{"formula": "monoclinic NaSbS2", "sg": "C2/c", "case": "(010) surface, ending in Na over Sb", "xc": "r²SCAN", "displacement of surface sodium atoms away from the middle of the slab [Å]": -0.27}